According to PBEsol, Ga on the Si site in rhombohedral Co3Al3Si (space group R-3m, rhombohedral) (1 out of 4) has a lattice constant a of 7.841 Å, a lattice constant c of 4.901 Å, a mean distance from the doped site to its 6 nearest neighbours of 2.464 Å and a change in volume per atom of 0.826 %.

According to HSE06, Ag on the Sc site in wolframite-type ScNbO4 (1 out of 4) has a substitution energy of 11.41 eV.

According to BEEF-vdW, the (101) tetragonal MgSc5Zn4 surface (space group P4/mmm, tetragonal) (thickness t = 9.7 Å) has a work function of 3.75 eV.

At the TM level, Pb on the Sn site (site 5 of 7) in monoclinic Ni6Sn7Bi (space group Pm, monoclinic) (1 out of 14) (remark: doubtful: it includes the strain energy of another functional's geometry) shows a substitution energy of 0.86 eV.

According to BLYP, a neutral B vacancy (site 7 of 7) in B7P4AsSb2 (space group Cm) (42-atom cell, from the pure elements) (remark: doubtful: it includes the strain energy of another functional's geometry) has a formation energy of 1.52 eV.

At the rVV10 level, Bi substituting for Hf in HfTe3 (space group P21/m) (1 in 8) shows a density of states within about 0.4 eV of the Fermi level of 0.397 states/eV per atom.

According to MACE-MPA-0 (machine-learned potential), the (100) tetragonal Sr2CoPtO6 surface (space group I4/m, tetragonal) (thickness t = 10.5 Å) has a surface energy of 0.82 J/m².

According to r2SCAN, the (010) orthorhombic Ag2SnSSe2 surface (space group Cmc21, orthorhombic) (thickness t = 10.9 Å) has an ionization potential of 5.72 eV.